At the r²SCAN level, EuTh$_{2}$As$_{2}$ (R$\bar{3}$m) (remark: the magnetic order is undecided) shows a largest atomic moment of 6.73 μB, a magnetisation of 0.00 T, a size of the spin polarisation at Fermi level of 0.0 % and a lead of parallel spins over the best other order of -2 meV per magnetic atom.
At the HSE06 level, lanthanum chloride molybdate (Pc) shows a computed least direct gap of 4.14 eV.
At the r2SCAN+rVV10 level, KMg$_{4}$Sb$_{3}$ (R$\bar{3}$m) shows a formation energy of -0.59 eV/atom.
At the PBE level, Hf2GeO6 (C2) shows a net magnetic moment of 0.00 μB/atom.
According to r²SCAN, Ni$_{4}$AlSi (P$\bar{6}$) has a formation energy of -0.47 eV/atom.
At the HSE06 level, BaMg$_{2}$Si$_{2}$O$_{7}$ (C2/c) shows a computed band gap of 6.36 eV.
At the r²SCAN level, Mn2Co3Ni9P7 (P-6) shows a density of 7.19 g/cm³, an energy above competing phases of 29 meV/atom, a cohesive energy of 4.63 eV/atom and a states at Fermi level of 0.58 per eV per atom.
According to r²SCAN, Th$_{3}$SiN (Pnma) has a net magnetic moment of 0.00 μB/atom.